| crystal | space group | system | functional | remark | result |
|---|---|---|---|---|---|
| YIrPtSi2 | P4/nmm | (100) surface, 10.2 Å film | HSE06 | doubtful | work function Φ 4.47 eV |
| ordered Ba₀.₅Sr₀.₅TlI₃ | R3, No. 146 | neutral iodine vacancy (site 1 of 2), 30-atom host supercell, chemical potentials taken from the elemental phases | HSE06 | - | formation enthalpy 3.47 eV |
| In₂ZnSc | - | thin (001)-oriented layer, ~7 Å slab cut parallel to {0001} of the hexagonal parent structure, with Mg occupying the outermost In sites | TM | - | density of electronic states g(E) within roughly 0.2 eV on either side of the Fermi level 0.746 states/eV per atom |
| Zr2GaC | R3m | (11-20) surface, 9.9 Å film | PET-OMat-S (machine-learned potential) | - | γ_surf 1.63 J/m2 |
| Al₃Pt₂Ru₂Ti | P4mm, No. 99 | - | SOGGA | doubtful: it includes the strain energy of another functional's geometry | heat of formation -0.85 eV atom⁻¹ |
| Zn₂CoLa₆ | P6̄2m, No. 189 | neutral cobalt interstitial, 27-atom simulation cell | LDA | - | density of electronic states g(E) within roughly 0.4 eV on either side of the Fermi level 1.080 states/eV per atom |
| Zn₂Ca₃Si₄(1 1 0) slab | C2/m, No. 12 | film 7.7 angstroms in thickness | PET-OMat-S (machine-learned potential) | - | γ_surf 0.86 J/m2 |
| lutetium(III) telluride | Fddd, No. 70 | neutral lutetium vacancy (site 1 of 2), Te-rich environment, 40 atoms per supercell | HSE06 | doubtful: it includes the strain energy of another functional's geometry | formation enthalpy 3.03 eV |